Computed values

DFT-r2SCAN gives the Ti-Cu-Au compound TiCuAu [Imm2, no. 44] a rigidity modulus of 43 GPa and a modulus of elasticity in tension of 117 GPa. DFT-r2SCAN gives BaSc(BO₃)(CO₃) [R3c, no. 161] a rigidity modulus of 31 GPa and a modulus of elasticity in tension of 82 GPa. DFT-r2SCAN predicts that Na₃Co₃Ge₂O₁₀ [C2/m, no. 12] has a rigidity modulus of 72 GPa and a modulus of elasticity in tension of 179 GPa. DFT-r2SCAN predicts that MnIrSn [F-43m] has a rigidity modulus of 46 GPa and a modulus of elasticity in tension of 124 GPa.